Computed values

Q: What does HSE06-D3(BJ)//r2SCAN+rVV10 give for the reaction O-[C4H12NSi]* + Hf(NEtMe)4 → O-Hf(NEtMe)3* + [C4H12NSi]NEtMe (Hf(NEtMe)4 = tetrakis(ethylmethylamido)hafnium) at a full inhibitor layer of bis(dimethylamino)dimethylsilane (bound by SiMe2(NMe2)2 + H* → SiC4H12N* + C2H7N; 1.7 per nm²) on amorphous HfO2 with 6.7 OH/nm² (1.19 nm² cell) (remark: not checked against measurements; a higher saddle may lie on the way; from a constrained structure, not a true saddle; one patch of a glass that a learned potential made; other bonds change too; the true top may be higher)?
A: The apparent activation energy relative to the separated reactants is 0.96 eV.

Task: estimate the optB88-vdW//r2SCAN+rVV10 result for the reaction [C6H6N]* + CCTBA → [C6H6N]Co2(CO)5(C6H10)* + CO (CCTBA = dicobalt hexacarbonyl tert-butylacetylene) at a full inhibitor layer of aniline (bound by aniline → C6H6N* + ½ H2; 4.5 per nm²), less one molecule per cell, on clean TiN(100) surface (1.78 nm² cell) (remark: not checked against measurements; from a constrained structure, not a true saddle).
Answer: apparent activation energy relative to the separated reactants 1.68 eV and surface reaction barrier starting from the adsorbed state 2.76 eV

Task: estimate the r2SCAN+rVV10 result for the reaction O-H* + NiCp2 → O-Ni(C5H5)* + CpH (NiCp2 = bis(cyclopentadienyl)nickel) at a full inhibitor layer of (dimethylamino)trimethylsilane (bound by SiMe3(NMe2) + H* → SiC3H9* + C2H7N; 2.8 per nm²) on amorphous SiO2 with 4.1 OH per nm² (1.45 nm² cell) (remark: not checked against measurements; one patch of a glass that a learned potential made; the slab has a lower form).
Answer: apparent activation energy relative to the separated reactants 2.22 eV, surface reaction barrier starting from the adsorbed state 2.77 eV, transition-state energy difference between the inhibited and uninhibited surfaces (inhibited − uninhibited, each at its best site) 2.01 eV, reaction energy with the products still adsorbed, referenced to the separated reactants 1.34 eV and ΔE, separated reactants → separated products 1.16 eV

Q: What does rev-vdW-DF2//r2SCAN+rVV10 give for the reaction Ru(tmm)(CO)3 → C7H5O3Ru* + H* (by C-H scission; Ru(tmm)(CO)3 = tricarbonyl(trimethylenemethane)ruthenium) on bare Cu(111) (0.88 nm² cell) (remark: r2SCAN+rVV10 missed its lab check on barriers)?
A: The apparent activation energy relative to the separated reactants is 0.58 eV and the largest Ea from a path minimum is 1.11 eV.

Q: What does r2SCAN+rVV10 give for the reaction RuO4 → RuO3* + O* at a full inhibitor layer of butyltrihydroxysilane (bound by Si(nBu)(OH)3 → SiC4H11O3* + ½ H2; 5.1 per nm²), less one molecule per cell, on clean Ru(0001) surface (1.57 nm² cell) (remark: not checked against measurements; from a constrained structure, not a true saddle; the reference layer relaxed to a lower form; the top may be a constrained point on the way into the layer)?
A: The apparent activation energy relative to the separated reactants is -0.59 eV and the transition-state energy difference between the inhibited and uninhibited surfaces (inhibited − uninhibited, each at its best site) is 4.67 eV.

Q: What does optB88-vdW//r2SCAN+rVV10 give for the reaction [C4H9S]* + SiH(NMe2)3 → NMe2* + [C4H9S]SiH(NMe2)2 (SiH(NMe2)3 = tris(dimethylamino)silane) at a full inhibitor layer of butanethiol (bound by BuSH → C4H9S* + ½ H2; 6.1 per nm²), less one molecule per cell, on clean W(110) surface (1.48 nm² cell) (remark: not checked against measurements; from a constrained structure, not a true saddle; the reference layer relaxed to a lower form)?
A: The apparent activation energy relative to the separated reactants is 3.97 eV and the surface reaction barrier starting from the adsorbed state is 4.73 eV.

Q: What does rev-vdW-DF2//r2SCAN+rVV10 give for the reaction Hf(NMe2)4 → C8H23HfN4* + H* (by C-H scission, on the surface's metal atoms; Hf(NMe2)4 = tetrakis(dimethylamido)hafnium) at a full inhibitor layer of butanethiol (bound by BuSH → C4H9S* + ½ H2; 5.0 per nm²), less one molecule per cell, on Mo(110), with half a layer of O in threefold hollows (2×1) (1.82 nm² cell) (remark: not checked against measurements; an unconfirmed saddle; the inhibitors move aside, over an unknown barrier; the reference layer relaxed to a lower form)?
A: The apparent activation energy relative to the separated reactants is 1.03 eV, the surface reaction barrier starting from the adsorbed state is 1.64 eV and the transition-state energy difference between the inhibited and uninhibited surfaces (inhibited − uninhibited, each at its best site) is 3.06 eV.